## Sn2PtSe5S (space group Cm, #8)
OFR2 results
remark: doubtful: it includes the strain energy of another functional's geometry
energy relative to the composition-weighted average of Sn2PtSe6 and Sn2PtS6 in their P-31m forms: 2.619 meV atom⁻¹